compound  theory  energy of formation [eV/atom]  measured
1T-zirconium disulfide  r²SCAN+rVV10  -1.80  formation enthalpy = -135.3 kcal/mol, or -1.956 eV/atom (298 K)